DFT results

* Rh3Zn8 (C2/m): r²SCAN (remark: metallic, and in good metals electrons carry most of the heat) bulk over shear modulus 3.40, longitudinal sound speed 4.75 km/s, transverse sound speed 2.18 km/s, mean sound speed 2.46 km/s, Debye temperature 307 K, minimum lattice thermal conductivity 0.89 W/(m K)
* Tm3Pd4Ge4 (Immm, no. 71): r²SCAN (remark: metallic, and in good metals electrons carry most of the heat) bulk over shear modulus 1.96, longitudinal sound speed 4.59 km/s, transverse sound speed 2.53 km/s, mean sound speed 2.82 km/s, Debye temperature 320 K, minimum lattice thermal conductivity 0.78 W/(m K)
* LaScZn17 (R3m, no. 160): r²SCAN (remark: metallic, and in good metals electrons carry most of the heat) bulk over shear modulus 1.56, longitudinal sound speed 4.86 km/s, transverse sound speed 2.86 km/s, mean sound speed 3.17 km/s, Debye temperature 377 K, minimum lattice thermal conductivity 0.94 W/(m K)
* W2NiPt8 (C2/m, no. 12): r²SCAN (remark: metallic, and in good metals electrons carry most of the heat) bulk over shear modulus 2.68, longitudinal sound speed 4.45 km/s, transverse sound speed 2.22 km/s, mean sound speed 2.49 km/s, Debye temperature 301 K, minimum lattice thermal conductivity 0.81 W/(m K)
* CrPd14Sn (P4/mmm): r²SCAN (remark: metallic, and in good metals electrons carry most of the heat) bulk over shear modulus 3.74, longitudinal sound speed 4.59 km/s, transverse sound speed 2.04 km/s, mean sound speed 2.30 km/s, Debye temperature 276 K, minimum lattice thermal conductivity 0.79 W/(m K)
* KLiZnO2 (C2/m, no. 12): r²SCAN bulk over shear modulus 1.87, longitudinal sound speed 5.56 km/s, transverse sound speed 3.11 km/s, mean sound speed 3.46 km/s, Debye temperature 442 K, minimum lattice thermal conductivity 1.2 W/(m K)
* BaIrGa (P4/nmm, no. 129): r²SCAN+rVV10 (remark: metallic, and in good metals electrons carry most of the heat) bulk over shear modulus 1.58, longitudinal sound speed 2.73 km/s, transverse sound speed 1.60 km/s, mean sound speed 1.78 km/s, Debye temperature 178 K, minimum lattice thermal conductivity 0.38 W/(m K)
* LaZrSb (P4/nmm, no. 129): r²SCAN+rVV10 (remark: metallic, and in good metals electrons carry most of the heat) bulk over shear modulus 1.99, longitudinal sound speed 4.28 km/s, transverse sound speed 2.34 km/s, mean sound speed 2.61 km/s, Debye temperature 256 K, minimum lattice thermal conductivity 0.54 W/(m K)
* La4Ni2Ag3 (P2/m): r²SCAN (remark: metallic, and in good metals electrons carry most of the heat) bulk over shear modulus 2.96, longitudinal sound speed 3.24 km/s, transverse sound speed 1.57 km/s, mean sound speed 1.76 km/s, Debye temperature 181 K, minimum lattice thermal conductivity 0.42 W/(m K)
* BaLaMnTe4 (P2_1/m, no. 11): r²SCAN+rVV10 bulk over shear modulus 1.90, longitudinal sound speed 3.20 km/s, transverse sound speed 1.78 km/s, mean sound speed 1.98 km/s, Debye temperature 183 K, minimum lattice thermal conductivity 0.36 W/(m K)
* Sr3PdIn3Sn2 (P-62m, no. 189): r²SCAN (remark: metallic, and in good metals electrons carry most of the heat) bulk over shear modulus 1.55, longitudinal sound speed 3.67 km/s, transverse sound speed 2.16 km/s, mean sound speed 2.40 km/s, Debye temperature 235 K, minimum lattice thermal conductivity 0.48 W/(m K)
* CaAuInGa (Cmc2_1, no. 36): r²SCAN (remark: metallic, and in good metals electrons carry most of the heat) bulk over shear modulus 1.77, longitudinal sound speed 3.84 km/s, transverse sound speed 2.18 km/s, mean sound speed 2.42 km/s, Debye temperature 259 K, minimum lattice thermal conductivity 0.59 W/(m K)